According to DFT (LDA), GaAuMg₂Sr in I4mm has an atomic volume of 22.6 Å^3/atom.

According to DFT-PBEsol, ordered LiBa₀.₅Ca₀.₅As in P-3m1 has a second-order elastic constant C13 of 24.27 GPa, a second-order elastic constant C33 of 68.90 GPa, a second-order elastic constant C44 of 34.90 GPa, a Hill-averaged Poisson ratio of 0.195, a longitudinal acoustic velocity (polycrystalline average) of 4.628 km s⁻¹ and a polycrystalline transverse sound velocity of 2.848 km s⁻¹.